DFT results

Within r²SCAN, the (001) monoclinic Ca2 O5 S1 surface (No. 12) (top layer O, then OS) is found to have a tensile surface stress averaged over directions of 0.6 N/m.